methylated amorphous SiO₂ as a model for SiOCH, with 2.8 Si–CH₃ nm⁻² and 1.4 OH nm⁻², reaction O-H* + Ru(chd)(CO)3 → O-Ru(CO)3(chd·H)* (Ru(chd)(CO)3 = tricarbonyl(1,3-cyclohexadiene)ruthenium) at a full inhibitor layer of acetic acid (bound by AcOH + OH* → C2H3O2* + H2O; 0.7 per nm²), simulation cell cross-section 1.45 nm² / rev-vdW-DF2//r2SCAN+rVV10 (remark: not checked against measurements; a higher saddle may lie on the way; an unconfirmed saddle; one patch of a glass that a learned potential made; the slab may have a lower form) / transition-state energy relative to the separated reactants: 2.29 eV / activation energy from the adsorbed state: 2.79 eV / change in transition-state energy on inhibition, inhibited minus uninhibited, most favourable site on each surface: 1.63 eV